* Ca2TiVN4 (space group P4mm): PBEsol+DMFT at 600 K with a fixed double counting magnetic-ion share of the DMFT DOS at the gap edge where that share is smaller (0 if gapless or if a wide band sets the gap) 0.00 %
* InSb (indium antimonide) (space group P42/mnm, #136): r²SCAN+rVV10 magnetic moment 0.00 μB per atom
* AgAuBr3 (space group C2/m): r²SCAN+rVV10 mass per unit volume 6.15 g cm⁻³, E_hull (compound itself excluded from the hull) 62 meV per atom, E_coh per atom 2.52 eV atom⁻¹
* Sr3Nb2As4 (space group C2/m, #12): r2SCAN V/N 26.9 Å³/atom
* ordered FePd2Se0.5S1.5 (space group Cm, #8), spin-unpolarized: r2SCAN formation energy from the elements -0.24 eV atom⁻¹
* IrSbTe (space group P213): r2SCAN calculated band gap 0.91 eV
* V3O4 (space group I41/amd, #141): HSE06 V/N 10.7 Å³/atom
* RuWO6 (space group P21, #4): r²SCAN+rVV10 mass per unit volume 6.43 g cm⁻³, E_hull (compound itself excluded from the hull) 80 meV per atom, E_coh per atom 5.58 eV atom⁻¹, electronic density of states at the Fermi level N(E_F) 0.17 per eV per atom
* AgSbTe (space group P21/m, #11): r²SCAN+rVV10 magnetic moment 0.00 μB per atom
* ZnFeInO4 (space group P2/m): r²SCAN+U mass per unit volume 6.00 g cm⁻³, E_hull (compound itself excluded from the hull) 1 meV per atom
* Cu3NiO6 (space group R-3m, #166): r²SCAN+U formation energy from the elements -0.66 eV atom⁻¹
* Co2RhSi (space group P-3m1, #164): r2SCAN formation energy from the elements -0.39 eV atom⁻¹
* Pt3HgCd2 (space group P4/nmm, #129): r2SCAN V/N 17.5 Å³/atom
* AlHfBO5 (space group P-1, #2): r2SCAN magnetic moment 0.00 μB per atom
* ScTi4Mn2(10-11) slab (space group R-3m, #166): r2SCAN E_surf 1.80 J/m²
* Rb2TlBi2F10 (space group Pmmm, #47): HSE06 calculated minimum direct band gap 3.48 eV, bandgap calculated with spin–orbit coupling (SOC) 3.12 eV